hydrolytic Si–O cleavage facilitated by aqueous H2PO4⁻ in a Si(OH)2F-OSi(OH)3 cluster representing SiO2, explicit solvation by 3 further H2O, 1 mol dm⁻³ etchant, by an associative mechanism by ωB97M-V/SMD//B3LYP-D4 (remark: this method missed its lab check) → G_rel of the reactant complex (RC) at 25 °C, with the infinitely separated reactants set to zero -16.9 kJ mol⁻¹, G(TS1) − G(separated reactants) for Si–O formation at 25 °C 23.3 kJ mol⁻¹, Gibbs free energy of the first intermediate (adduct) relative to the separated reactants at 25 °C 11.9 kJ mol⁻¹, Gibbs energy ΔG of the 2nd intermediate (addition complex) relative to the infinitely separated reactants at 25 °C 24.6 kJ mol⁻¹, Gibbs free energy change at 25 °C from the isolated reactants to the third transition state (transfer of hydrogen) 43.3 kJ mol⁻¹, Int3 adduct free energy vs. free reactants (25 °C) 37.0 kJ mol⁻¹
hydrolytic cleavage of the Si-Si bond of Si(SiH3)2(OH)-SiH3 in liquid water (cluster model for Si), 1 further explicit water, in pure water, direct path with no adduct by PBE0-D3(BJ)/SMD//B3LYP-D4 (remark: this method missed its lab check) → G_rel of the reactant complex (RC) at 25 °C, with the infinitely separated reactants set to zero 8.2 kJ mol⁻¹, Gibbs energy of the transition state relative to the separated reactants (Si-O forms, Si-Si breaks and H transfer, 25 °C) 129.6 kJ/mol, product-complex free energy at 25 °C, referenced to the free reactants -50.7 kJ mol⁻¹
Ga-O bond-breaking step in the aqueous HF etching of In, Ga, Zn or Sn oxide (e.g. IGZO or ITO, modeled by the Ga(OH)2(H2O)-OSn(OH)3 cluster), 3 additional explicit waters, etchant concentration 1 mol/L, via initial coordination of the entering group to the metal by r2SCAN-D4/SMD//B3LYP-D4 (remark: this method missed its lab check; includes the metal's uptake of water; the metal may hold too few waters; forms with a further bridge, which can be much lower, were left out) → G_rel of the reactant complex (RC) at 25 °C, with the infinitely separated reactants set to zero -41.7 kJ mol⁻¹, ΔG at 25 °C from the separated reactants to the first transition state (Ga–F bond formation with hydrogen transfer) -23.9 kJ mol⁻¹, relative free energy of the pre-cleavage intermediate carrying a new non-aqua ligand on the metal (25 °C, sum of isolated reactants set to zero) -90.1 kJ mol⁻¹, free energy of the second transition state (Ga–O bond breaking) relative to the isolated reactants at 25 °C -46.0 kJ mol⁻¹, product-complex free energy at 25 °C, referenced to the free reactants -57.9 kJ mol⁻¹
aqueous-phase scission of the germanium–silicon bond in Ge(SiH3)2F-SiH3 (a molecular model for SiGe) by the F⁻ ion, adduct-free direct pathway, 1 M etchant, 3 added explicit waters by ωB97M-V/SMD//B3LYP-D4 (remark: this method missed its lab check) → G_rel of the reactant complex (RC) at 25 °C, with the infinitely separated reactants set to zero 23.1 kJ mol⁻¹, Gibbs energy of the transition state relative to the separated reactants (Ge-F forms, Ge-O forms, Ge-Si breaks and H transfer, 25 °C) 146.3 kJ/mol, product-complex free energy at 25 °C, referenced to the free reactants 2.5 kJ mol⁻¹
aqueous cleavage of the B-O bond of [B(OH)3-OSiH3]⁻ (a cluster model of borosilicate glass) by water (helped by H3PO4), 3 additional explicit water molecules, 1 M etchant, dissociative pathway by ωB97M-V/C-PCM//B3LYP-D4 (remark: this method missed its lab check) → G_rel of the reactant complex (RC) at 25 °C, with the infinitely separated reactants set to zero -34.6 kJ mol⁻¹, Gibbs energy of the first transition state relative to the separated reactants (B-O breaks and 2 H transfers, 25 °C) -11.4 kJ/mol, relative Gibbs free energy of the intermediate at 25 °C (bond broken and not replaced, separated reactants = 0) -51.2 kJ mol⁻¹, relative free energy of TS2 at 25 °C (B-O bond formation, separated reactants taken as zero) -8.2 kJ mol⁻¹, product-complex free energy at 25 °C, referenced to the free reactants -4.5 kJ mol⁻¹
Si–O bond cleavage in SiF3-OAs(OH)2 (a cluster model of As-doped oxide) by HF2⁻ in aqueous solution, explicit solvation by 3 further H2O, 1 mol dm⁻³ etchant, by an associative mechanism by ωB97M-V/C-PCM//B3LYP-D4 (remark: this method missed its lab check) → G_rel of the reactant complex (RC) at 25 °C, with the infinitely separated reactants set to zero 16.0 kJ mol⁻¹, ΔG at 25 °C from the separated reactants to the first transition state (Si–O bond formation with hydrogen transfer) 16.0 kJ mol⁻¹, Gibbs free energy of the first intermediate (adduct) relative to the separated reactants at 25 °C -1.3 kJ mol⁻¹, free energy of the second transition state (Si–F bond formation and hydrogen transfer) with respect to the isolated reactants at 25 °C 25.1 kJ mol⁻¹, Gibbs energy ΔG of the 2nd intermediate (addition complex) relative to the infinitely separated reactants at 25 °C -24.9 kJ mol⁻¹, ΔG‡ for Si-O bond cleavage via TS3 measured from the separated reactants at 25 °C -4.8 kJ mol⁻¹
aqueous-phase hydrolytic cleavage of the Si–F bond of Si(OH)2F-F with H3O⁺ as the acid, explicit solvation by 3 further H2O, 1 mol dm⁻³ etchant, by an associative mechanism by ωB97M-V/SMD//B3LYP-D4 (remark: this method missed its lab check; probably too high, as the hydronium must stay beside the bond) → G_rel of the reactant complex (RC) at 25 °C, with the infinitely separated reactants set to zero 32.2 kJ mol⁻¹, G(TS1) − G(separated reactants) for Si–O formation at 25 °C 58.3 kJ mol⁻¹, Gibbs free energy of the first intermediate (adduct) relative to the separated reactants at 25 °C 50.9 kJ mol⁻¹, ΔG‡ of TS2 (2 H transfers) measured from the separated reactants at 25 °C 90.6 kJ mol⁻¹, Gibbs energy ΔG of the 2nd intermediate (addition complex) relative to the infinitely separated reactants at 25 °C 60.4 kJ mol⁻¹, ΔG(isolated reactants → TS3) at 25 °C with Si-F bond breaking and H transfer in TS3 85.9 kJ mol⁻¹
aqueous cleavage of the Si-F bond of Si(OSiH3)2(OH)-F (a cluster model of fluorinated SiO2) by acid hydrolysis with H3O⁺, explicit solvation by 3 further H2O, 1 mol dm⁻³ etchant, by an associative mechanism by r2SCAN-D4/SMD//B3LYP-D4 (remark: this method missed its lab check; probably too high, as the hydronium must stay beside the bond) → G_rel of the reactant complex (RC) at 25 °C, with the infinitely separated reactants set to zero 31.4 kJ mol⁻¹, G(TS1) − G(separated reactants) for Si–O formation at 25 °C 65.6 kJ mol⁻¹, Gibbs free energy of the intermediate (adduct) relative to the separated reactants at 25 °C 60.5 kJ mol⁻¹, Gibbs free energy of TS2 (Si–F bond cleavage with H transfer) relative to the separated reactants at 25 °C 86.6 kJ mol⁻¹, product-complex free energy at 25 °C, referenced to the free reactants 57.6 kJ mol⁻¹